First-principles data

We ran r2SCAN+rVV10 on an F atom (in F5W; bonded to W, and to Hf of the surface; one of 2 alike) of reacted WF6 (split into F5W (on Hf and O) and F (on Hf)) on clean m-HfO$_2$($\bar{1}$11) (adsorbed at an areal density of 0.76/nm²) (remark: other products may be lower) and found that its length of the F–W bond is 2.08 Å, its F–Hf(surf) bond length is 2.23 Å and its z − z(top heavy atom of the adsorbate-free surface) is 0.8 Å.

When an F atom (in F4W; bonded to W; one of 2 alike) of the adsorbed product of the step WF5* → WF4* + F* (earlier: WF6 dissociates at its bond to F) on pristine Ru(0001) (adsorbed at an areal density of 0.99/nm²) is calculated with r2SCAN+rVV10 (remark: the product may have lower forms), the length of the F–W bond is 1.85 Å and the z − z(top heavy atom of the adsorbate-free surface) is 3.2 Å.

We ran r2SCAN+rVV10 on an F atom (in F4W; bonded to W, and to Al of the surface) of reacted WF6 (split into F4W (on Al and Ru) and 2 × F (on Al and Ru)) on RuAl(110) (clean surface) (adsorbed at an areal density of 1.00/nm²) (remark: other products may be lower) and found that its length of the F–W bond is 2.01 Å, its F–Al(surf) bond length is 1.96 Å and its z − z(top heavy atom of the adsorbate-free surface) is 2.1 Å.

We ran r2SCAN+rVV10 on an F atom (in F5H5HfN3W; bonded to W) of the adsorbed product of the step Hf-N-H* + WF6 → Hf-N-WF5* + HF (earlier: HfCl4 binds at N-H and loses Cl as HCl, then NH3 replaces the grafted group's Cl with NH2, releasing HCl (three times)) on β-Si$_3$N$_4$(0001) (6.0 NH$_2$/nm², 6.0 NH/nm²) (adsorbed at an areal density of 0.67/nm²) (remark: the product may have lower forms) and found that its length of the F–W bond is 1.93 Å and its z − z(top heavy atom of the adsorbate-free surface) is 4.1 Å.

When an F atom (in F4W; bonded to W, and to Ti of the surface; one of 2 alike) of reacted WF6 (split into F4W (on Si and Ti), F (on Si and Ti) and F (on Ti)) on clean (001) face of TiSi$_2$ in the C54 structure (adsorbed at an areal density of 0.64/nm²) is calculated with r2SCAN+rVV10 (remark: the thin slab distorts; the surface is metastable, as it has a lower form; other products may be lower), the length of the F–W bond is 2.01 Å, the F–Ti(surf) bond length is 2.04 Å and the z − z(top heavy atom of the adsorbate-free surface) is 2.1 Å.

When an F atom (in F5W; bonded to W, and to Zn of the surface) of the adsorbed product of the step O-H* + WF6 → O-WF5* + HF on hydroxylated wurtzite ZnO(0001), with 5.6 bridging OH per nm² (coverage 0.92 per nm²) is calculated with r2SCAN+rVV10 (remark: the slab has an unscreened polarization field; the product may have lower forms), the length of the F–W bond is 2.08 Å, the F–Zn(surf) bond length is 1.99 Å and the z − z(top heavy atom of the adsorbate-free surface) is 0.3 Å.

We ran r2SCAN+rVV10 on an F atom (in F5W; bonded to W; 2.6 Å above the adsorbate-free surface's top heavy atom; one of 2 alike) of reacted WF6 (split into F5W (on O and Zr) and F (on Zr)) on clean m-ZrO$_2$($\bar{1}$11) (adsorbed at an areal density of 0.75/nm²) (remark: other products may be lower) and found that its length of the F–W bond is 1.86 Å.

We ran r2SCAN+rVV10 on an F atom (in F5W; bonded to W, and to Si of the surface) of reacted WF6 (split into F5W (on Si) and F (on Si)) on bare (010) surface of NiSi (space group Pnma, b < a and b < c) (adsorbed at an areal density of 0.89/nm²) (remark: the thin slab distorts; the surface is metastable, as it has a lower form; other products may be lower) and found that its length of the F–W bond is 2.18 Å, its F–Si(surf) bond length is 1.71 Å and its z − z(top heavy atom of the adsorbate-free surface) is 1.7 Å.